Hg2TiSe4 (No. 82)
functional: DFT (LDA)
ΔEf: -0.5 eV atom⁻¹

Y2Sc3In2N7 (No. 160), biaxially strained by +1% in the (0001) plane
functional: DFT-PBEsol
E(ε) − E(0): 3.132 meV per atom
mean in-plane normal stress in the tension-positive convention: 4.061 GPa
harmonic average of the effective mass of holes over crystal directions: 0.643 m₀